MgCu4Al (space group F-43m) by DFT-r2SCAN => wavelength (dip in reflectance) 750 nm, reflectance (dip in reflectance) 55 %
Sc2MgInC (space group P4/mmm) by DFT-r2SCAN => wavelength (dip in reflectance) 540 nm, reflectance (dip in reflectance) 38 %